First-principles data

* Y₃Rh₂Ag (space group P4/mmm), -0.75% biaxial strain in the (001) plane: WC (remark: doubtful) DOS within ~0.2 eV of EF 0.727 states/eV per atom
* CaLaPdAu (space group F4̄3m): r²SCAN-L DOS within ~0.2 eV of EF 0.633 states/eV per atom, average vF 5.485 10⁵ m/s
* CdAlB4 (space group Immm), on the lattice of MgAlB4: GGA-PBEsol DOS within ~0.2 eV of EF 0.131 states/eV per atom, direction-averaged ωp 7.520 eV, orientationally averaged ρλ figure of merit 10.73 10⁻¹⁶ Ω m²
* HfZrMoNi (space group P4mm): MS-B86bl DOS within ~0.2 eV of EF 0.845 states/eV per atom, average vF 3.471 10⁵ m/s
* SrAuSi (space group I4̄m2): rev-vdW-DF2 DOS within ~0.2 eV of EF 0.536 states/eV per atom
* YTiNi₄Ga₂ (space group P6̄m2): AM05 DOS within ~0.2 eV of EF 0.746 states/eV per atom
* Cu₂Al₇ (space group P3̄1m), on the lattice of Ag2Al7: AM05 (remark: doubtful) DOS within ~0.2 eV of EF 0.365 states/eV per atom
* MgZrRu₄ (space group F4̄3m), +3% biaxial strain in the (001) plane: BLYP DOS within ~0.2 eV of EF 1.256 states/eV per atom, strain energy Es 9.880 meV/atom, mean in-plane stress σ∥ (positive = tensile) 3.306 GPa
* TiNbMoZn (space group P4mm): WC DOS within ~0.2 eV of EF 0.865 states/eV per atom, average vF 2.815 10⁵ m/s
* GaSnSb (space group P-3m1), -3% uniaxial strain along [1-100]: LDA DOS within ~0.2 eV of EF 0.035 states/eV per atom, strain energy Es 6.319 meV/atom, applied uniaxial stress (σ > 0 for tension) -2.214 GPa
* SnPbSi (space group Imm2), on the lattice of SnGeSi: HSE12s DOS within ~0.2 eV of EF 0.089 states/eV per atom
* HfZrN (space group Cmmm): optB86b-vdW DOS within ~0.2 eV of EF 0.465 states/eV per atom
* SrAu₂AgGe (space group Imm2): HSE DOS within ~0.2 eV of EF 0.348 states/eV per atom
* YRhCoP₂ (space group I4̄m2): MS-PBEl (remark: not the ground state) DOS within ~0.2 eV of EF 0.339 states/eV per atom, spin polarization near EF 12.79 %, largest on-site spin moment 1.124 Bohr magnetons
* Lu₂ScZrP₄ (space group P2/m): HSE DOS within ~0.2 eV of EF 0.183 states/eV per atom
* MgAuZn2Se4 (space group I-42m), +2.4% biaxial strain in the (001) plane, other dimensions held: BLYP DOS within ~0.2 eV of EF 0.803 states/eV per atom, strain energy Es 9.030 meV/atom, mean in-plane stress σ∥ (positive = tensile) 1.972 GPa